Simulation summary

K3Al2Sb3 (Cmcm)
functional: r2SCAN+rVV10
ΔHf: -0.52 eV/atom